DFT results

| crystal | system | theory | remark | enthalpy at 298 K relative to the separated reactants [kJ/mol] |
|---|---|---|---|---|
| product adduct in the gas-phase ligand-exchange reaction of MoI₄ with Zn(C₂H₅)₂ to give Mo(C₂H₅)I₃ and Zn(C₂H₅)I | triplet | ωB97M-V//ωB97X-D3(BJ) | not checked against measurements | -147.2 |
| product complex (PC) of the gas-phase ligand-exchange reaction Ti(CH₃)Cl₃ + Al(N(CH₃)₂)3 ⟶ Ti(N(CH₃)₂)(CH₃)Cl₂ + Al(N(CH₃)₂)2Cl | singlet | ωB97M-V//ωB97X-D3(BJ) | not checked against measurements | -176.2 |
| the reactant complex of the gas-phase ligand exchange WH2F4 + BH3 → WH3F3 + BH2F | singlet | ωB97M-V//ωB97X-D3(BJ) | not checked against measurements | -97.7 |
| product adduct in the gas-phase ligand-exchange reaction of GaH₂(CH₃) with AlH₃ to give GaH₃ and AlH₂(CH₃) | singlet | r²SCAN-D4//ωB97X-D3(BJ) | not checked against measurements | -154.6 |
| pre-reaction adduct of NiCl₂ and (CH₃)₂NNH₂ on the gas-phase protolysis path yielding Ni(CH₃N(CH₃)NH)Cl + HCl | triplet | ωB97M-V//ωB97X-D3(BJ) | not checked against measurements | -136.3 |
| pre-reactive complex of RuOF₄ and N₂H₄ in their gas-phase addition to form Ru(NH₂NH)(OH)F₄ | singlet | PW6B95-D3(BJ)//ωB97X-D3(BJ) | not checked against measurements | -112.9 |
| encounter complex in the gas-phase protolytic reaction of TaCl₅ with CH₃SH yielding Ta(CH₃S)Cl₄ and HCl | singlet | PBE0-D3(BJ)//ωB97X-D3(BJ) | not checked against measurements | -74.8 |
| Al(C₂H₄)(C₂H₅)₂···NH₃ product complex formed by gas-phase abstraction from Al(C₂H₅)₃ by NH₂ | doublet | PBE0-D3(BJ)//ωB97X-D3(BJ) | not checked against measurements | -162.3 |
| prereaction complex for gas-phase formation of Pt(CH₃)₂(NH₂)₂(CO) from Pt(CH₃)₂(CO) and N₂H₄ by oxidative addition (OA) | singlet | r²SCAN-D4//ωB97X-D3(BJ) | not checked against measurements | -118.6 |
| an intermediate of the gas-phase protolysis Ru(C2H5)Cp(CO)2 + CH3CH(CH3)OH → Ru(CH3CH(CH3)O)Cp(CO)2 + C2H6 | singlet, in which the incoming O or N is bound to a CO's carbon, off the path | PBE0-D3(BJ)//ωB97X-D3(BJ) | not checked against measurements | 40.7 |
| product adduct in the gas-phase ligand-exchange reaction of W(CH₃)₆ with BH₃ to give WH(CH₃)₅ and BH₂CH₃ | singlet | ωB97M-V//ωB97X-D3(BJ) | not checked against measurements | -148.5 |
| encounter complex in the gas-phase protolytic reaction of In(CH₃O)₂Cl with CH₃OH yielding In(CH₃O)₃ and HCl | singlet | PW6B95-D3(BJ)//ωB97X-D3(BJ) | not checked against measurements | -76.1 |